First-principles data

[rev-vdW-DF2//r²SCAN+rVV10] fluorinated α-Al2O3(0001), with 15.3 F per nm², reaction Al* + F* + Hacnac(g) → Al(acnac)* + HF(g) (acnac = 4-iminopent-2-en-2-olate) at a top Al atom (originally bonded to 3 O and 3 F), 1.37 nm² cell (remark: not checked against measurements): reaction energy of the ligand's uptake = 1.37 eV
[r²SCAN on r²SCAN+rVV10 geometries] clean Cu(111) surface, C atom (bonded to 3 H and Si; one of 3 alike) of intact adsorbed SiMe3(NMe2), coverage 1.14 per nm² (remark: the hole is probably overscreened in this small cell): Bader charge of C (with the core hole, counting its charge) = -1.46 e, adsorbate's gain of Bader electrons with the core hole (which overstates the charge transfer) = 0.35